Calculated properties

According to PBEsol, scheelite hafnium germanate (+3% biaxial strain in the (001) plane) has a calculated band gap of 3.70 eV. At the r²SCAN level, h-BN (space group P63/mmc) shows a calculated band gap of 4.15 eV. As measured, it has a band gap of 6.5 eV (hexagonal, approximate). According to HSE06@PBE, orthorhombic barium chloride (space group Pnma) has a calculated band gap of 6.33 eV. At the RPBE level, GaTaCGe (space group R3m) shows a calculated band gap of 0.00 eV. According to HSE06@PBE, ZnLu2S4 (space group Fd-3m) has a calculated band gap of 1.65 eV. In the lab, ZnLu2S4 (olivine type, Pnma) shows a band gap of 3.7 eV. At the HSE06@PBE level, InGa2AlO6 (space group R3) shows a calculated band gap of 3.99 eV. According to r²SCAN, a 2D sheet of MnBi2S4 has a calculated band gap of 1.25 eV. At the HSE06 level, HgZnSe2 (space group R3m) shows a calculated band gap of 0.77 eV. At the PW91 level, a 2D sheet of TiSnS4 (+2.4% biaxial strain in its plane) (remark: doubtful: the gap is so narrow that the bands may be crossed or inverted) shows a calculated band gap of 0.14 eV. According to HSEsol, tetragonal HgSc2S4 (space group P-42m) (on the lattice of HgGa2S4) has a calculated band gap of 1.94 eV. At the HSE06@PBE level, trigonal Ga2AlAs3 (space group P3m1) (on the lattice of Ga2AlP3) shows a calculated band gap of 1.74 eV. According to HSE06@PBE, tetragonal Ag4BN2Cl (space group P4/mmm) has a calculated band gap of 1.10 eV.